With HSE06, on r²SCAN+rVV10's cells, we obtain for ZrSe3 (P21/m) a ΔE_g (HSE06) at 1% in-plane tensile strain of 175 meV.